Calculated properties

Crystal	Case	Functional	Remark	Quadrupole coupling eQVzz/h of ¹¹⁵In [MHz]	Net spin on the atom (in its Voronoi cell) [electrons]
c-In2O3	magnesium-titanium pair (MgIn–TiIn), charge +1, spin 1/2, on the In site with 6 O at a mean 2.18 Å and the In site with 6 O at a mean 2.19 Å, about C1 symmetry, nucleus: In with 5 O at 2.10 to 2.20 Å, 2.63 Å from the atom with the most spin	r2SCAN on HSE06 geometries	a lower, rearranged state exists	161	-0.002